Calculated properties

When ordered Mg₀.₅Hg₀.₅S [P4/mmm] is calculated with r²SCAN, the B0 is 79 GPa.
We ran PET-OMat-S (machine-learned potential) on Al₅Cr [R3̄c] and found that its B0 is 95 GPa.
We ran optB88-vdW on AlCoMnSi [F4̄3m] and found that its B0 is 205 GPa.
We ran PBEsol on PbTiBa₂O₆ [Fm3̄m] and found that its B0 is 147 GPa.
When Ga3AlP3Sb [Amm2] is calculated with PBE, the B0 is 65 GPa.
We ran MACE-MPA-0 (machine-learned potential) on ordered Sc₀.₅In₀.₅N [Cm] and found that its B0 is 111 GPa.
When HgSr [Pm3̄m] is calculated with r²SCAN, the B0 is 32 GPa.
We ran SevenNet-l3i5 (machine-learned potential) on Al₂Mg₃O₆ [R3m] and found that its B0 is 155 GPa.
When InYN₂ [P4/mmm] is calculated with LDA, the B0 is 173 GPa.
In the lab, Y2O3 (Ia-3) shows a bulk modulus of 145 GPa. When Y₂O₃ [Pbcn] is calculated with PBEsol, the B0 is 157 GPa.
When FeRuTe₄ [P2/m] is calculated with LDA, the B0 is 123 GPa.
When ordered PbSe₀.₅Te₀.₅ [R3̄m] is calculated with optB88-vdW, the B0 is 46 GPa.
We ran SevenNet-l3i5 (machine-learned potential) on Mg₃SSe₂ [Imm2] and found that its B0 is 47 GPa.
When Al₃SbAs₂ [P3m1] is calculated with PET-OMAD-S (machine-learned potential), the B0 is 61 GPa.
When ordered Sr₅Ge₁.₅Si₁.₅ [F222] is calculated with PET-OMAD-S (machine-learned potential), the B0 is 25 GPa.
When Sr3MgO4 [P4/mmm] is calculated with rigid-ion Morse (force field), the B0 is 83 GPa.